Calculated properties

With PET-OMat-S (machine-learned potential), we obtain for InGeSn4Te6 (space group C2/m) (remark: doubtful: the cell and its end members may not have kept one structure) a mixing energy relative to InSn2Te3 and GeSn2Te3 in the P-3m1 structure of -1.093 meV/atom.